Co3IrGe4 in C2/m was studied in DFT-r2SCAN, where its ρ equals 9.946 g/cm^3, its mean nearest-neighbour (NN) spacing equals 2.399 Å, its cell length a equals 11.76 Å, its b-axis lattice constant equals 3.734 Å, its unit-cell edge length c equals 5.077 Å and its lattice parameter β (conventional cell) equals 98.80 degrees.
In5GaN3Sb3 in P3m1 was studied in DFT-r2SCAN, where its ρ equals 6.738 g/cm^3, its mean nearest-neighbour (NN) spacing equals 2.468 Å, its cell length a equals 3.328 Å, its unit-cell edge length c equals 27.00 Å and its ⟨d⟩ from the N site to its 4 NNs equals 2.082 Å.
trigonal Mg1 Nd1 Ni2 P2 in P-3m1, no. 164 was studied in DFT-PBEsol, where its ρ equals 6.403 g/cm^3, its mean nearest-neighbour (NN) spacing equals 2.434 Å, its cell length a equals 3.906 Å, its unit-cell edge length c equals 6.827 Å and its ⟨d⟩ from the Nd site to its 14 NNs equals 3.081 Å.
Within DFT-r2SCAN, tetragonal Ga1 Ru1 Zr4 in P4/mcc, no. 124 is found to have a ρ of 7.277 g/cm^3, a mean nearest-neighbour (NN) spacing of 2.783 Å, a cell length a of 6.558 Å, a unit-cell edge length c of 5.684 Å and a ⟨d⟩ from the Ru site to its 10 NNs of 2.786 Å.